aqueous cleavage of the Si-N bond of SiH(OH)2-NHSiH3 (a cluster model of silicon nitride) by the HO2⁻ anion with its O-O bond intact, 3 additional explicit H₂O, etchant at 1 mol L⁻¹, associative reaction path | ωB97M-V/C-PCM//B3LYP-D4 (remark: this method missed its lab check; the change with temperature is unreliable; ωB97M-V's Si-N barriers are far below those from measured etch rates) | log10 k (Eyring, per bond, k in s⁻¹, 80 °C, 1 M etchant): 6.8
scission of the Si-N bond of Si(NH2)3-NH2 (a Si3N4 model cluster) by HF2⁻ in aqueous solution, no added explicit water, 1 mol L⁻¹ etchant, associative reaction path | LC-ωPBE-D3(BJ)/SMD//B3LYP-D4 (remark: this method missed its lab check; the change with temperature is unreliable; with so few waters the barrier may be far off; ωB97M-V's Si-N barriers are far below those from measured etch rates) | log10 k (Eyring, per bond, k in s⁻¹, 80 °C, 1 M etchant): 1.5